DFT results

- CaY2Pd (P4/mmm): LDA (remark: doubtful: it includes the strain energy of another functional's geometry) formation energy per atom -0.33 eV atom⁻¹
- wolframite-type InO4V, substitutional Ca impurity at the In site, site fraction 1/4: TASK net spin magnetization integrated over the cell 1 Bohr magnetons, highest spin moment of any atom 0.188 Bohr magnetons
- AuN2SbTi4 (P-6m2, hexagonal), neutral vacancy on the Sb sublattice, 32-atom supercell: optB86b-vdW DOS within ~0.4 eV of EF 0.712 states/eV per atom
- hexagonal perovskite Ba5O15Ta4, substitutional Re impurity at the Ta site (3-fold site), site fraction 1/4: LDA (remark: doubtful: it includes the strain energy of another functional's geometry) substitutional energy 5.37 eV
- K2Pd2CoS4 (Fmmm): PBEsol formation energy per atom -0.73 eV atom⁻¹
- (100)-oriented Ca2Rh2Sb surface (C2/c, monoclinic), film thickness 9.6 Å: optPBE-vdW workfunction 3.52 eV
- (100)-oriented Hf2IrO8Ti surface (Cmm2, orthorhombic), film thickness 10.0 Å: HSE06 total magnetic moment per atom 0.08 μ_B/atom
- Pt5Cu7 (C2/m), (010) surface, 4.0 Å film: PBEsol theoretical band-gap energy 0.00 eV
- CaCu12 (C2/m, monoclinic), neutral vacancy on the Cu sublattice (site 3 of 3), 26-atom cell, Ca-rich growth conditions: r2SCAN E_f 1.00 eV
- delafossite AlCuO2 (R-3m, rhombohedral): HISS theoretical largest spacing between adjacent energy levels near the Fermi level 4.502 eV, theoretical energy separation between the highest filled and lowest empty states 4.502 eV
- (110)-oriented IK2O6Y surface (Fm-3m, cubic), film thickness 8.7 Å: HSE06 theoretical direct band gap 3.123 eV
- NiPd3Si4 (Pm, monoclinic), neutral vacancy on the Ni sublattice, 32-atom cell, μi = μi(pure element): PET-OMat-S (machine-learned potential) E_f 1.71 eV